According to MACE-MPA-0 (machine-learned potential), TaNi4Cu [F-43m] has a shear modulus (VRH average) of 102.7 GPa, an E_Hill of 267.5 GPa, an elastic stiffness c11 of 335.0 GPa, an elastic stiffness c12 of 169.8 GPa, an elastic stiffness c44 of 118.9 GPa and a Hill-averaged Poisson ratio of 0.302.

At the HSE06 level, intermetallic RhAg2 [I4/mmm, #139] shows a lowest Γ-point phonon frequency excluding acoustic modes (imaginary reported as negative) of 90.58 1/cm.

According to PBEsol, the indium bismuth vanadium oxide InBiV2O8 [I-4m2, #119] has an electron effective mass m* of 2.11 m_e.

In the lab, unstrained SrSiO3 (C2/c) shows a static permittivity of 7 (approximate value). According to PBEsol, SrSiO3 [P212121, #19] (using the BaSiO3 cell parameters) has a low-frequency dielectric constant of 8.9.

According to r²SCAN, Tl4As3Bi [P-43m, #215] has a formation enthalpy of 0.11 eV per atom.

According to r²SCAN, the copper cadmium gallium selenide CuCd2GaSe4 [I-4, #82] has a lowest Γ-point phonon frequency excluding acoustic modes (imaginary reported as negative) of 48.47 1/cm.

According to HSE03, NaCu2AsTe4 [I-42m, #121] has a mean atomic volume of 29.9 A^3/atom.

At the HSE06 level, ordered Zr2Ge0.5Si0.5 [I422, #97] shows a DOS near EF (about ±0.4 eV) of 0.423 states/eV per atom and a maximum zone-centre vibrational frequency of the computational cell of 325.1 1/cm.

At the LDA level, GaAlB2N4 [R3m] (at 10 GPa) shows a calculated VBM–CBM gap of 2.61 eV.

At the PBEsol level, intermetallic ZrAl2 [P6/mmm, #191] (under uniaxial strain of -4.5% in the [1-100] direction, other dimensions fixed) shows a lowest Γ-point phonon frequency excluding acoustic modes (imaginary reported as negative) of 139.9 1/cm.

According to mBEEF, the barium strontium mercury phosphide BaSrHgP2 [Cmc21, #36] has a directional harmonic mean hole mass ⟨1/mh*⟩⁻¹ of 0.334 m_e.

At the MACE-MPA-0+D3(BJ) (machine-learned potential) level, Sb4O7 [P-1] shows a shear modulus (VRH average) of 38.28 GPa, an E_Hill of 94.39 GPa, a Hill-averaged Poisson ratio of 0.233, a longitudinal sound velocity vl (polycrystalline) of 4.236 km/s, a polycrystalline transverse sound velocity of 2.500 km/s and a Debye temperature from elastic constants of 336.1 K.

According to PBEsol, intermetallic YPd2Al3 [P6/mmm, #191] has a formation enthalpy of -0.87 eV per atom.

According to PBEsol, intermetallic LaTiRh2Zn [I-4m2, #119] (using the LaTiPt2Zn cell parameters) has a DOS near EF (about ±0.2 eV) of 0.709 states/eV per atom.

According to MACE-MPA-0 (machine-learned potential), intermetallic BaMg2Zn [R3m, #160] has a shear modulus (VRH average) of 13.22 GPa, an E_Hill of 33.44 GPa, an elastic stiffness c11 of 44.59 GPa, an elastic stiffness c12 of 16.07 GPa, an elastic stiffness c13 of 15.87 GPa and an elastic stiffness c33 of 31.16 GPa.

According to MACE-MPA-0 (machine-learned potential), intermetallic LaAuAl [C2/m, #12] (remark: without LO-TO splitting) has a highest phonon wavenumber at q = 0 (without LO–TO splitting) of 275 1/cm.

At the r²SCAN level, In2AsAlSb4 [Pm, #6] shows a mean atomic volume of 33.1 A^3/atom.

According to HISS, L12 Ag3In (-1% strain applied along the [111] axis) (remark: doubtful: the k-mesh, or the interpolation on it, may be too coarse; without LO-TO splitting) has a highest phonon wavenumber at q = 0 (without LO–TO splitting) of 151 1/cm.

According to r²SCAN, the yttrium scandium gallium nitride YSc2GaN4 [Pmm2, #25] (using the YIn2GaN4 cell parameters) has a lowest Γ-point phonon frequency excluding acoustic modes (imaginary reported as negative) of 119.9 1/cm.

According to MACE-MPA-0 (machine-learned potential), the europium iron hydride Eu2FeH6 [Fm-3m, #225] (+1% equibiaxial strain in (001), other strain components zero) has a lowest Γ-point phonon frequency excluding acoustic modes (imaginary reported as negative) of 111.6 1/cm.

At the PBEsol level, the lanthanum copper oxide LaCuO2 [P63/mmc, #194] shows an electron effective mass m* of 0.86 m_e.

According to rVV10, intermetallic NbPd2Zn3 [P4mm, #99] has a calculated VBM–CBM gap of 0.00 eV.

At the HSE06 level, the iron aluminum vanadium silicide Fe6Al3VSi2 [Cmmm, #65] shows a lowest Γ-point phonon frequency excluding acoustic modes (imaginary reported as negative) of 218.5 1/cm.

According to PET-MAD-S 1.6+D3(BJ) (machine-learned potential), ordered In0.75Ga0.25Sb [Amm2, #38] has a formation enthalpy of -0.19 eV per atom.